Computed values

Calculations on an AlTaO4(110) slab in I41md (6.9 Å thick film) with r²SCAN yield an electron affinity χ of 4.4 eV.

With GGA-PBEsol, we obtain for a CdZnS2(11-20) slab in R3m (5.9 Å thick film) an electron affinity χ of 3.9 eV.

Calculations on a two-dimensional (2D) nanosheet of PbSb2Te4 in R-3m (thickness 1 layer) with LDA yield an electron affinity χ of 4.6 eV.

With GGA-PBEsol, we obtain for a ScGaN2(10-10) slab in R-3m (3.6 Å thick film) an electron affinity χ of 3.7 eV.

With GGA-PBE, we obtain for a MgSiO3 ilmenite(0001) slab (9.1 Å thick film) an electron affinity χ of 1.1 eV.

With GGA-PBE, we obtain for the (110) surface of rutile TiO2 in P42/mnm (16.2 Å film) an electron affinity χ of 5.6 eV. Experimentally, TiO2 (rutile, P42/mnm) has an electron affinity of 4 eV.

With HSEsol, we obtain for a GaAlP2(11-20) slab in R3m (7.7 Å thick film) an electron affinity χ of 4.2 eV.

With HSE06@PBE, we obtain for the (111) surface of K2S in Fm-3m (12.7 Å film) an electron affinity χ of 1.0 eV.